Computed values

Compound & Symmetry & Case & Method & Calculated band gap E$_{g}$ [eV] \\
\hline
Zr$_{2}$CN & R-3m & under biaxial strain of +3% in the (0001) plane & r²SCAN & 0.00 \\
tetragonal SnK$_{2}$Br$_{6}$ & - & under biaxial strain of -1.2% in the (001) plane & PBE & 1.60 \\